First-principles data

Compound  Symmetry  Case  Method  Remark  Minimum hydrogen ion kinetic energy to reach the recoil threshold for any stable defect [eV]  Minimum helium ion kinetic energy to reach the recoil threshold for any stable defect [eV]  Minimum boron ion kinetic energy to reach the recoil threshold for any stable defect [eV]  Minimum fluorine ion kinetic energy to reach the recoil threshold for any stable defect [eV]  Minimum argon ion kinetic energy to reach the recoil threshold for any stable defect [eV]  Minimum arsenic ion kinetic energy to reach the recoil threshold for any stable defect [eV]
ordered In0.5Ga0.5As  -  PKA on the Ga sublattice, near-[100] kick (about 3° off) in CuAu-ordered zinc blende, 144-atom cell, T = 0 K, struck atom bonded to 4 As, 51° from the nearest bond, line passing 1.9 Å from the As atom 4.5 Å ahead  r²SCAN molecular dynamics  not checked against measurements; from the kinematics of one head-on collision with a free atom  292  79.9  35.3  24.4  17.7  16.4
boron nitride (BN)  F-43m, #216  PKA on the B sublattice, PKA bonded to 4 N, 184-atom supercell, 0 K, recoil along [0.27 -0.77 1], 48° from the direction to a bonded neighbor, impact parameter 0.6 Å relative to the B atom 2.5 Å ahead  r²SCAN molecular dynamics  not checked against measurements; from the kinematics of one head-on collision with a free atom  359  142  112  121  167  254
tungsten disulfide (WS2)  -  PKA on the W sublattice, 2H, PKA with 6 S neighbours, 150 atoms, T = 0 K, r2SCAN+rVV10 lattice, ≈3° from one bond vector, heading into that neighbour, 3° from the closest bond vector, θ_c = 130°, passing 0.1 Å from the S atom 2.4 Å ahead  r²SCAN molecular dynamics  not checked against measurements; from the kinematics of one head-on collision with a free atom  1200  312  124  76.6  44.3  31.6
gallium nitride (GaN)  P6_3mc, #186  PKA on the Ga sublattice, wurtzite lattice, 4 N nearest neighbours, simulation cell of 192 atoms at 0 K, initial velocity at roughly 3° to [000-1] and 69° to the direction towards a bonded neighbour, along a line passing 0.2 Å from the N atom 3.2 Å in front  r²SCAN molecular dynamics  not checked against measurements; from the kinematics of one head-on collision with a free atom  874  239  106  72.9  53.0  49.2
gallium phosphide (GaP)  F-43m, #216  PKA on the Ga sublattice, 144-atom cell, T = 0 K, struck atom bound to 4 P atoms, initial momentum tilted about 3° from [100] and 53° from the direction of a bonding partner, P atom 4.2 Å forward along the recoil axis at a lateral offset of 1.8 Å  r²SCAN molecular dynamics  not checked against measurements; from the kinematics of one head-on collision with a free atom  320  87.6  38.7  26.7  19.4  18.0
WSe2  -  recoiling Se atom, 2H polytype, bonded to 3 W, 150-atom cell at 0 K, at r2SCAN+rVV10's lattice, kicked about 3° off the line of one of its bonds, away from that neighbour, 98° from pointing at a bonded neighbour, 133° from the c axis, on a line that passes 2.3 Å from the Se atom 3.0 Å ahead  r²SCAN molecular dynamics  not checked against measurements; from the kinematics of one head-on collision with a free atom  209  56.6  24.5  16.6  11.7  10.4
GaSb  F-43m  recoiling Ga atom, bonded to 4 Sb, 144-atom cell at 0 K, kicked about 3° off [110], 38° from pointing at a bonded neighbour, on a line that passes 0.2 Å from the Ga atom 4.3 Å ahead  r²SCAN molecular dynamics  not checked against measurements; from the kinematics of one head-on collision with a free atom  141  38.6  17.1  11.8  8.56  7.94